DFT results

compound	symmetry	system	theory	cleavage energy Ecl [J/m²]
Sb2Te3	R-3m, no. 166	sheet, 3 layers	PBE+D3(BJ)	0.48